DFT results

Ag [Fm-3m]; BLYP; bulk modulus: 68 GPa; vs experimental value: bulk modulus = 100 GPa (fcc, commercial purity)